DD-RSH-CAM run on trigonal Te [#152], As(Te) finished: nearest-neighbour As–Te distance, charge state -1 = 2.65 Å, arsenic displacement from the lattice site in the -1 charge state = 0.04 Å
r²SCAN+rVV10 run on rhombohedral Bi2Te3 [R-3m], As on Bi's site finished: nearest-neighbour As–Te distance, charge state 0 = 2.77 Å, arsenic displacement from the lattice site in the 0 charge state = 0.05 Å